formula	space group	system	functional	result
Ir2Ni	P-3m1	+2% uniaxial deformation along [11-20], cell otherwise fixed	r²SCAN	mean distance to the nearest neighbour 2.578 Å; shortest distance from Ni to its first shell of neighbours 2.578 Å; longest distance from Ni to its first shell of neighbours 2.733 Å
SnSi3	Pmmn	constrained to the GeSi3 lattice	r²SCAN	mean distance to the nearest neighbour 2.312 Å; mean distance from the Sn site to its 4 nearest neighbours 2.482 Å
Ga4BSb5	Imm2	constrained to the Al4BSb5 lattice	r²SCAN	mean distance to the nearest neighbour 2.524 Å; mean distance from the Ga site to its 4 nearest neighbours 2.657 Å
GaBP2	P-4m2	+1.6% uniaxial deformation along [100], cell otherwise fixed	r²SCAN	mean distance to the nearest neighbour 2.122 Å; shortest distance from P to its first shell of neighbours 2.056 Å; longest distance from P to its first shell of neighbours 2.306 Å
Na2MgZrS4	P2/m	constrained to the Na2MgZrSe4 lattice	r²SCAN	mean distance to the nearest neighbour 2.725 Å; mean distance from the S site to its 6 nearest neighbours 2.860 Å
CdZrZn2	P4/mmm	constrained to the MgZrZn2 lattice	r²SCAN	mean distance to the nearest neighbour 2.838 Å; mean distance from the Cd site to its 12 nearest neighbours 2.925 Å
HfIrGa	F-43m	-	r²SCAN	mean distance to the nearest neighbour 2.657 Å; lattice constant a 6.136 Å; mean distance from the Ga site to its 4 nearest neighbours 2.657 Å
InGa2AlAs4	Pmm2	(100) plane strained biaxially by +2.4%, remaining dimensions unchanged	HSE06	mean distance to the nearest neighbour 2.522 Å; shortest distance from In to its first shell of neighbours 2.644 Å; longest distance from In to its first shell of neighbours 2.655 Å
beta-SrCN2	R-3m	+1.8% shear strain between [11-20] and [0001]	HSE06	mean distance to the nearest neighbour 1.580 Å; shortest distance from C to its first shell of neighbours 1.228 Å; longest distance from C to its first shell of neighbours 1.228 Å
RbLiZnS2	C2/c	(100) plane strained biaxially by +4.5%, remaining dimensions unchanged	r²SCAN	mean distance to the nearest neighbour 2.655 Å; shortest distance from Zn to its first shell of neighbours 2.406 Å; longest distance from Zn to its first shell of neighbours 2.416 Å
black P	-	+4.5% [100]/[001] shear strain	r2SCAN+D3(BJ)	mean distance to the nearest neighbour 2.197 Å; shortest distance from P to its first shell of neighbours 2.197 Å; longest distance from P to its first shell of neighbours 2.246 Å
RbTlPb2Cl6	R3	on the lattice of KTlPb2Cl6	HSE06	mean distance to the nearest neighbour 2.944 Å; mean distance from the Rb site to its 6 nearest neighbours 3.341 Å
zincblende MgTe	-	(111) plane strained biaxially by -3%, remaining dimensions unchanged	r²SCAN	mean distance to the nearest neighbour 2.740 Å; shortest distance from Te to its first shell of neighbours 2.740 Å; longest distance from Te to its first shell of neighbours 2.753 Å
PbSi3	Fmm2	on the lattice of SnSi3	r²SCAN	mean distance to the nearest neighbour 2.399 Å; mean distance from the Pb site to its 4 nearest neighbours 2.621 Å
Nb3Fe	Fm-3m	constrained to the Nb3Ru lattice	r²SCAN	mean distance to the nearest neighbour 2.785 Å; mean distance from the Fe site to its 8 nearest neighbours 2.785 Å
NbIrCo2	P4/mmm	(110) plane strained biaxially by +1.6%, remaining dimensions unchanged	r²SCAN	mean distance to the nearest neighbour 2.636 Å; shortest distance from Ir to its first shell of neighbours 2.636 Å; longest distance from Ir to its first shell of neighbours 2.678 Å
PbLaKSeTe2	Cmcm	constrained to the PbLaAgSeTe2 lattice	r²SCAN	mean distance to the nearest neighbour 3.012 Å; mean distance from the K site to its 4 nearest neighbours 2.996 Å
TaTi3S4Se4	P3m1	constrained to the TaMo3S4Se4 lattice	rVV10	mean distance to the nearest neighbour 2.511 Å; mean distance from the Ti site to its 6 nearest neighbours 2.483 Å
Pt2Ge	P63/mmc	on the lattice of Ni2Ge	r²SCAN	mean distance to the nearest neighbour 2.370 Å; mean distance from the Pt site to its first shell of neighbours 2.564 Å
BeZnTe2	R3m	+4.5% biaxial strain in the (0001) plane, other dimensions held	r²SCAN	mean distance to the nearest neighbour 2.557 Å; shortest distance from Te to its first shell of neighbours 2.467 Å; longest distance from Te to its first shell of neighbours 2.679 Å
LaTiRh2Zn	I-4m2	constrained to the LaTiPt2Zn lattice	r²SCAN	mean distance to the nearest neighbour 2.706 Å; mean distance from the Rh site to its 5 nearest neighbours 2.628 Å
Hg2SeTe	R3m	+4.5% biaxial strain in the (11-20) plane, other dimensions held	r²SCAN	mean distance to the nearest neighbour 2.806 Å; shortest distance from Se to its first shell of neighbours 2.746 Å; longest distance from Se to its first shell of neighbours 2.865 Å
AuPd2	I4/mmm	-	r²SCAN	mean distance to the nearest neighbour 2.783 Å; lattice constant a 2.808 Å; lattice constant c 12.05 Å; mean distance from the Au site to its 12 nearest neighbours 2.837 Å
TiCd2	P4/nmm	constrained to the TiAg2 lattice	r²SCAN	mean distance to the nearest neighbour 2.855 Å; mean distance from the Cd site to its 12 nearest neighbours 2.914 Å